Calculated properties

## free-standing (001) slab of monoclinic (P21/c) Hf0.5Zr0.5O2 with 6 cation layers, Hf and Zr in alternate planes, 2×1 cell, bare, doped with 2 N for O and 1 O vacancy per 53 Å² cell, dopants in the middle layers
LDA on r²SCAN+rVV10 geometries results
remark: not checked against measurements; the doped film is only metastable
solution energy (taking up NH3 and giving off H2O): 3.148 eV per N

## free-standing (-111) slab of monoclinic (P21/c) HfO2 with 6 cation layers, bare, doped with 2 N for O and 1 O vacancy per 44 Å² cell, dopants in the second cation layer
LDA on r²SCAN+rVV10 geometries results
remark: not checked against measurements; includes a move of the O vacancy to the surface
solution energy (taking up NH3 and giving off H2O): 2.743 eV per N
change on doping in the vacuum-level step (face near the dopants minus far face): -0.50 eV